Relaxed structures from a DFT study of the reaction SiH3N(CH3)2* → N(CH3)2* + SiH3* on Si-terminated NbSi2(10-12) precovered with 5.2 I per nm²

They can include metastable forms and reference structures, such as a clean host or a free molecule. Learned potentials proposed many of the starting structures, and made any amorphous part.

A slab (I8Nb27Si60), relaxed in rev-vdW-DF2 with the first 45 atoms held:
95
Lattice="14.3393 0 0 -4.658 10.7008 0 0 0 25" pbc="T T F"
Si 10.837 1.617 6
Si 6.56 2.243 6.037
Si -0.275 5.184 6
Si 9.787 5.81 6.037
Si 2.952 8.751 6
Si -1.325 9.377 6.037
Si 13.782 0.504 6.487
Si 2.67 4.071 6.487
Si 5.897 7.638 6.487
Nb 8.364 0.541 6.881
Si 4.105 1.081 6.863
Nb 11.592 4.108 6.881
Si 7.332 4.648 6.863
Nb 0.479 7.674 6.881
Si 10.559 8.215 6.863
Nb 0.284 2.986 7.313
Nb 3.511 6.553 7.313
Nb 6.738 10.12 7.313
Nb 1.702 0.082 7.744
Nb 4.929 3.648 7.744
Nb 8.156 7.215 7.744
Si 9.119 3.031 7.763
Si -1.993 6.598 7.763
Si 1.234 10.165 7.763
Si 12.238 1.901 8.138
Si 1.126 5.468 8.138
Si 4.353 9.035 8.138
Si 6.803 2.023 8.588
Si 2.526 2.649 8.626
Si 10.03 5.59 8.588
Si 5.753 6.216 8.626
Si -1.082 9.157 8.588
Si 8.981 9.783 8.626
Si 9.748 0.911 9.076
Si -1.364 4.478 9.076
Si 1.863 8.045 9.076
Nb 4.331 0.947 9.47
Si 0.071 1.487 9.451
Nb 7.558 4.514 9.47
Si 3.298 5.054 9.451
Nb 10.785 8.081 9.47
Si 6.525 8.621 9.451
Nb 10.589 3.393 9.901
Nb -0.523 6.96 9.901
Nb 2.704 10.526 9.901
Nb 12.007 0.513 10.298
Si 5.107 3.452 10.311
Nb 0.895 4.078 10.293
Si 8.323 7.008 10.322
Nb 4.12 7.645 10.298
Si -2.776 10.58 10.323
Si 8.251 2.276 10.715
Si 11.467 5.853 10.715
Si 0.359 9.417 10.718
Si 12.829 3.096 11.174
Si 1.722 6.661 11.175
Si 4.955 10.222 11.183
Si 2.701 2.441 11.263
Si 5.95 6.031 11.259
Si 9.143 9.564 11.26
Si 5.771 1.359 11.707
Si 9.014 4.957 11.656
Si -2.12 8.488 11.711
Nb 0.289 1.418 11.993
Nb 3.534 4.984 11.999
Nb 6.756 8.52 12.025
Si 10.446 1.897 12.241
Si -0.636 5.433 12.208
Si 2.6 9.006 12.207
Nb 6.669 3.812 12.339
Nb 3.43 0.237 12.388
Nb 9.858 7.365 12.389
Si 12.226 0.263 12.908
Nb 8.023 0.917 12.932
Si 1.136 3.822 12.911
Nb 11.251 4.467 12.926
Si 4.376 7.399 12.924
Nb 0.145 8.03 12.93
Si 4.312 2.802 13.086
Si -3.596 9.932 13.075
Si 7.461 6.192 13.2
Si 8.949 3.335 13.635
Si -2.089 6.786 13.622
Si 1.145 10.352 13.619
Si 12.936 2.548 13.715
Si 1.841 6.114 13.719
Si 5.058 9.709 13.723
I 3.485 1.453 15.108
I 9.945 8.62 15.112
I 8.382 1.85 15.729
I 11.772 5.277 15.733
I 0.659 8.832 15.729
I 13.481 1.868 16.108
I 2.34 5.414 16.111
I 5.614 9.061 16.118
